DFT results

PBEsol run on monoclinic Ti5Co2 (C2/c), +2% [010] uniaxial strain, lateral dimensions fixed (remark: doubtful: the average over energy may be far from the value at the Fermi level itself, and can even change the other way) finished: density of states within about 0.4 eV of the Fermi energy = 1.130 states/eV per atom